Simulation summary

compound, system, theory, remark, result
"ABC-type thermal RhAl ALD on Al/Rh-terminated RhAl(110) (A: Rh(acac)3, B: AlCl3, C: H2)", "doses: 10 Pa for 2 s then 100 Pa for 10 s then 100 Pa for 10 s, with 5 s purges, acac: acetylacetonate", a mean-field microkinetic model on RPBE//rev-vdW-DF2 (worse than guessing on published processes), "this model missed its lab check; the model has no sink for the precursor's carbon, so any that stays limits growth; no growth of RhAl; that may be false, as this functional puts deposition too far uphill", net Al growth per cycle (400 °C) 0.00 atoms/nm²; net Rh growth per cycle (400 °C) 0.00 atoms/nm²
"three-pulse thermal ALD process for Al3Sc with ScCl3 first, Al(CH3)3 second and H2 third on Al- and Sc-co-terminated Al3Sc(111)", "doses: 10 Pa for 2 s then 100 Pa for 10 s then 100 Pa for 10 s, with 5 s purges", a mean-field microkinetic model on r2SCAN+rVV10//rev-vdW-DF2 (worse than guessing on published processes), "this model missed its lab check; saturation is unsure, as dense layers rebuild the surface; the cycles deposit an excess of the co-reactant's metal, with solid C favoured; the co-reactant alone keeps depositing its own metal", net Al growth per cycle (400 °C) 45 atoms/nm²; net Sc growth per cycle (400 °C) 0.070 atoms/nm²
"thermal ALD of Al3Ta on Al-terminated Al3Ta(110) from Ta((CH3)3CN)(N(CH3)2)3, then AlH3(N(CH3)3)", "doses: 10 Pa for 2 s then 100 Pa for 10 s, with 5 s purges", a mean-field microkinetic model on optB88-vdW//rev-vdW-DF2 (worse than guessing on published processes), "this model missed its lab check; growth from the precursor alone may be false; the model has no sink for the precursor's carbon, so any that stays limits growth; some by-products' volatility is assumed; saturation is unsure, as dense layers rebuild the surface; no growth of Al3Ta, with solid AlN favoured; that may be false, as this functional puts deposition too far uphill; the co-reactant alone keeps depositing its own metal; not yet steady", net Al growth per cycle (100 °C) 0.27 atoms/nm²; net Ta growth per cycle (100 °C) 0.00 atoms/nm²
"thermal ALD of RuAl on Al-terminated RuAl(100) from Ru(EtCp)2, then Al(CH3)3, then H2", "doses: 10 Pa for 2 s then 100 Pa for 10 s then 100 Pa for 10 s, with 5 s purges", a mean-field microkinetic model on r2SCAN+rVV10//rev-vdW-DF2 (worse than guessing on published processes), "this model missed its lab check; depends on steps whose barriers are unknown; the model has no sink for the precursor's carbon, so any that stays limits growth; no growth of RuAl, with solid C favoured; that may be false, as this functional puts deposition too far uphill", net Al growth per cycle (100 °C) 0.00 atoms/nm²; net Ru growth per cycle (100 °C) 0.00 atoms/nm²
"thermal ALD of IrAl on Al/Ir-terminated IrAl(110) from IrCp(CO)2, then Al(CH3)3", "doses: 10 Pa for 2 s then 100 Pa for 10 s, with 5 s purges", a mean-field microkinetic model on optB88-vdW//rev-vdW-DF2 (worse than guessing on published processes), "this model missed its lab check; the model has no sink for the precursor's carbon, so any that stays limits growth; no growth of IrAl, with solid C favoured; that may be false, as this functional puts deposition too far uphill", net Al growth per cycle (100 °C) 0.00 atoms/nm²; net Ir growth per cycle (100 °C) 0.00 atoms/nm²; net Al growth per cycle (200 °C) 0.00 atoms/nm²; net Ir growth per cycle (200 °C) 0.00 atoms/nm²; net Al growth per cycle (300 °C) 0.00 atoms/nm²; net Ir growth per cycle (300 °C) 0.00 atoms/nm²
"thermal ALD of CoAl on Al/Co-terminated CoAl(110) from Co(CH2CHCH2)(CO)3, then Al(N(CH3)2)3, then H2", "doses: 10 Pa for 2 s then 100 Pa for 10 s then 100 Pa for 10 s, with 5 s purges", a mean-field microkinetic model on r2SCAN+rVV10//rev-vdW-DF2 (worse than guessing on published processes), "this model missed its lab check; growth from the precursor alone may be false; the model has no sink for the precursor's carbon, so any that stays limits growth; the slab's lower magnetic state isn't used; unlimited, CVD-like growth from an endless supply of gas, off the film's composition, with solid C favoured; the co-reactant alone keeps depositing its own metal", net Al growth per cycle (400 °C) 11 atoms/nm²; net Co growth per cycle (400 °C) 3.8 atoms/nm²
"thermal ALD of CuAl2 on Al-terminated θ-CuAl2(001) from Cu(dmap)2, then Al(N(CH3)2)3, then H2", "doses: 10 Pa for 2 s then 100 Pa for 10 s then 100 Pa for 10 s, with 5 s purges, dmap: 1-dimethylamino-2-propoxide", a mean-field microkinetic model on optB88-vdW//rev-vdW-DF2 (worse than guessing on published processes), "this model missed its lab check; the precursor already loosens a ligand as it lands; the model has no sink for the precursor's carbon, so any that stays limits growth; saturation is unsure, as dense layers rebuild the surface; no growth of CuAl2, with solid Al2O3 favoured; that may be false, as this functional puts deposition too far uphill; not yet steady", net Al growth per cycle (400 °C) -0.023 atoms/nm²; net Cu growth per cycle (400 °C) 0.061 atoms/nm²
"thermal ALD of NiAl on Al/Ni-terminated NiAl(110) from Ni(tmeda)Cl2, then Al(CH3)3, then H2", "doses: 10 Pa for 2 s then 100 Pa for 10 s then 100 Pa for 10 s, with 5 s purges, tmeda: tetramethylethylenediamine", a mean-field microkinetic model on r2SCAN+rVV10//rev-vdW-DF2 (worse than guessing on published processes), "this model missed its lab check; the model has no sink for the precursor's carbon, so any that stays limits growth; the precursor may be bound too weakly, as this method favours another spin; no growth of NiAl, with solid C favoured; that may be false, as this functional puts deposition too far uphill; not yet steady", net Al growth per cycle (100 °C) 0.00 atoms/nm²; net Ni growth per cycle (100 °C) 0.13 atoms/nm²
"thermal ALD of Al3Ti on Al-terminated Al3Ti(110) from Ti(CH3CH(CH3)O)4, then AlCl3, then H2", "doses: 10 Pa for 2 s then 100 Pa for 10 s then 100 Pa for 10 s, with 5 s purges", a mean-field microkinetic model on r2SCAN+rVV10//rev-vdW-DF2 (worse than guessing on published processes), "this model missed its lab check; the model has no sink for the precursor's carbon, so any that stays limits growth; saturation is unsure, as dense layers rebuild the surface; no growth of Al3Ti, with solid TiC favoured; that may be false, as this functional puts deposition too far uphill; not yet steady", net Al growth per cycle (100 °C) -0.0058 atoms/nm²; net Ti growth per cycle (100 °C) 0.00 atoms/nm²
"thermal ALD of TiAl on Al-terminated γ-TiAl(110) from Ti(CH3CH(CH3)O)4, then Al(C2H5)3", "doses: 10 Pa for 2 s then 100 Pa for 10 s, with 5 s purges", a mean-field microkinetic model on RPBE//rev-vdW-DF2 (worse than guessing on published processes), "this model missed its lab check; the model has no sink for the precursor's carbon, so any that stays limits growth; saturation is unsure, as dense layers rebuild the surface; no growth of TiAl, with solid TiC favoured; that may be false, as this functional puts deposition too far uphill; not yet steady", net Al growth per cycle (100 °C) 0.00 atoms/nm²; net Ti growth per cycle (100 °C) 0.00 atoms/nm²; net Al growth per cycle (300 °C) 0.063 atoms/nm²; net Ti growth per cycle (300 °C) 0.00 atoms/nm²